monoclinic Hf$_2$PbSi$_3$N$_8$ (space group No. 6); DFT (PBE) (remark: doubtful: the cell and its end members may not have kept one structure); E$_{mix}$ (ref. Pb$_3$Si$_3$N$_8$ and Hf$_3$Si$_3$N$_8$, both P$\bar{6}$) 5.646 meV/atom